Computed values

Compound  System  Theory  Remark  O-Zr separation at the saddle point (bond formed in the reaction) [Å]  H-F separation at the saddle point (bond formed in the reaction) [Å]  H-O separation at the saddle point (bond broken in the reaction) [Å]  F-Zr separation at the saddle point (bond broken in the reaction) [Å]  Lower bound on the imaginary frequency of the transition state [cm⁻¹]
fluorinated monoclinic ZrO2(-111), with 18.0 F per nm²  ligand transfer F* + Hhfac → hfac* + HF, which hands hfac to a top Zr atom (originally bonded to 5 F and 3 O), 1.33 nm² cell  r2SCAN+rVV10  the starting site has a lower form; the surface is metastable, as it has a lower form  1.99  0.95  2.18  2.36  489